Formula & Symmetry & System & Functional & Result \\
\hline
Ge1 Se2 Te3 Y6 & C2/m, #12 & I-for-Te substitution (I_{Te}) (site 1 of 2), substitution level 1/9 & DFT-r2SCAN & lattice constant a 7.288 Å; lattice constant b 12.59 Å; lattice constant c 7.487 Å; mean distance from the doped site to its 6 nearest neighbours 3.259 Å; change in volume per atom 0.385 % \\
Fe1 Ir2 Pt1 & I-4m2, #119 & - & DFT-PBEsol & lattice constant a 3.802 Å; lattice constant c 7.580 Å; density 19.26 g/cm³; mean distance to the nearest neighbour 2.684 Å; shortest distance between two atoms 2.684 Å \\
α-GeTe & R3m & Bi substituting for Ge, 1 in 27 & DFT-r2SCAN & lattice constant a 4.204 Å; lattice constant c 11.06 Å; mean distance from the doped site to its 3 nearest neighbours 3.027 Å; change in volume per atom 1.084 % \\
Cd2 Mg2 S5 Zn1 & Imm2, #44 & Cl-for-S substitution (Cl_{S}) (site 5 of 5), substitution level 1/15 & DFT-r2SCAN & lattice constant a 4.028 Å; lattice constant b 4.042 Å; lattice constant c 28.89 Å; mean distance from the doped site to its 4 nearest neighbours 2.683 Å; change in volume per atom 2.014 % \\